First-principles data

AgBaCa (space group P2₁/c) by DFT-r2SCAN → calculated energy gap 0.00 eV
Cs₂GeHgTe₄ (space group I4̄2m) by Meep, on r²SCAN+rVV10 with the gap of HSE06 → extinction ratio of the wire grid at 365 nm 13.1 dB, transmission of the wire grid at 365 nm 74 %